Simulation summary

## Li₂AgPuCl₆ [No. 146]
r2SCAN+U results
electric field gradient Vzz at Ag: 2.65 ×10²¹ V/m²
asymmetry parameter of the electric field gradient at Ag: 0.03